Ga dangling bond with two As and one O back-bond near the Al2O3/cation-terminated In0.5Ga0.5As(001) interface, 0.5 Å into the In0.5Ga0.5As from interface 2, the lower cation-terminated (001) face of In0.5Ga0.5As against Al2O3, total charge 0, reaction: Ga-H + H2O → Ga-OH + H2 / HSE06 (remark: one path at one site in one model; an end point may not be fully relaxed; the path dips below its end; the products have a lower arrangement; not checked against measurements) / reaction energy (final less initial state) 0.42 eV
a regular Si-N bond near the interface of nitrided SiO2 on the polar faces of 4H-SiC, 0.3 Å into the amorphous SiO2 from interface 1, the Si face, (0001), of 4H-SiC against nitrided SiO2, total charge 0, reaction: Si-N + H2 → Si-H + H-N / r2SCAN+rVV10 (remark: one path at one site in one model; not checked against measurements) / reaction energy (final less initial state) 0.77 eV
a Si dangling bond (backed by three Si) near the interface of Al2O3 on Si(001), 0.9 Å into the Si from interface 1, the upper (001) face of Si against Al2O3, total charge 0, reaction: Si• + HF → Si-F + H / r2SCAN+rVV10 (remark: one path at one site in one model; the start was held apart, and is no minimum; the released atom ends up bonded, not free; the path dips below its start; not checked against measurements) / reaction energy (final less initial state) 0.12 eV
near-interface N dangling bond back-bonded to three Ga for SiO2 on polar GaN faces, 0.9 Å into the GaN from interface 2, the N face, (000-1), of GaN against SiO2, total charge 0, reaction: N• + H2 → N-H + H / RPBE (remark: one path at one site in one model; not checked against measurements) / reaction energy (final less initial state) -0.21 eV
near-interfacial oxygen vacancy in the Si4O5N2/Si(001) system, 4.7 Å into the amorphous Si4O5N2 from interface 1, total charge 0, reaction: among the atoms of Si-Si + a free H atom, a step that forms Si-H / LC-ωPBE (remark: one path at one site in one model; the start was held apart, and is no minimum; not checked against measurements) / reaction energy (final less initial state) -3.44 eV
oxygen vacancy near the a-Al2O3/a-InGaZnO4 interface, 0.2 Å into the amorphous InGaZnO4 from interface 1, total charge 0, reaction: the O vacancy + H2 → 2 H on its cations / r²SCAN (remark: one path at one site in one model; not checked against measurements) / reaction energy (final less initial state) 0.46 eV
O vacancy near the interface of m-HfO2(001) on a-SiO2, 2.2 Å into the amorphous SiO2 from interface 1, total charge 0, reaction: Si-Si + H2 → Si-H + H-Si / r²SCAN (remark: one path at one site in one model; an end point may not be fully relaxed; may include a change elsewhere in the stack; the path dips below its end; not checked against measurements) / reaction energy (final less initial state) -0.58 eV
a regular Si-Si bond near the interface of SiO2 on relaxed Si0.25Ge0.75(001), 0.7 Å into the Si0.25Ge0.75 from interface 2, total charge 0, reaction: Si-Si + H2 → Si-H + H-Si / r2SCAN+rVV10 (remark: one path at one site in one model; not checked against measurements) / reaction energy (final less initial state) -0.39 eV
an O vacancy near the interface of amorphous Al2O3 on amorphous In3GaZn2O8, 2.2 Å into the amorphous Al2O3 from interface 1, total charge +1, reaction: H in the O vacancy → the vacancy + H on a nearby anion / r²SCAN (remark: one path at one site in one model; an end point may not be fully relaxed; the path dips below its start; the reactants have a lower arrangement; the products have a lower arrangement; not checked against measurements) / reaction energy (final less initial state) 0.27 eV
Si0.75Ge0.25(001)/SiO2 interface with Si0.75Ge0.25 pseudomorphically strained to Si, Si dangling bond (backed by two Si and one Ge, a centre of the Pb family) near the interface, 0.9 Å into the Si0.75Ge0.25 from interface 1, total charge 0, reaction: Si-H → bare Si + H in a nearby bond / r²SCAN (remark: one path at one site in one model; the products have a lower arrangement; the same calculation in HSE06 missed its lab check) / reaction energy (final less initial state) 1.93 eV
host Hf-O bond close to the interface of an amorphous HfO2 film on amorphous InGa3Zn2O8, 1.6 Å into the amorphous HfO2 from interface 2, total charge 0, reaction: Hf-O + HF → Hf-F + H-O / RPBE (remark: one path at one site in one model; the start was held apart, and is no minimum; not checked against measurements) / reaction energy (final less initial state) -1.01 eV
germanium dangling bond with two O back-bonds and one Ge back-bond near the GeO2/Ge(001) interface (model no. 2), 1.1 Å into the amorphous GeO2 from interface 1, total charge 0, reaction: Ge• + HF → Ge-F + H / r²SCAN (remark: one path at one site in one model; an end point may not be fully relaxed; the path dips below its start; not checked against measurements) / reaction energy (final less initial state) 1.05 eV